Computed values

NbCo2Al (P4/mmm) / DFT (r2SCAN) / Debye temperature (elastic): 516.0 K